Calculated properties

Task: estimate the the study of doping limits (r2SCAN, against HSE06's band edges) result for titanium tin oxide (TiSn9O20) in C2/m.
Answer: n-type Fermi-level pinning position below the conduction band edge -1.54 eV and p-type pinning level E_pin − E_VBM 0.83 eV

Task: estimate the r²SCAN result for ZrNb in P4/nmm.
Answer: bulk modulus B0 117 GPa

Q: What does r²SCAN give for the (211) surface of A15 niobium?
A: The surface energy is 2.24 J m-2.
Experiment gives Nb (Im-3m) a mean surface energy of 2.1 J/m² (high temperature, near melting point).

Task: estimate the r2SCAN+rVV10 result for marcasite-type ruthenium diarsenide in Pnnm.
Answer: shear modulus of elasticity 122 GPa and elastic modulus 294 GPa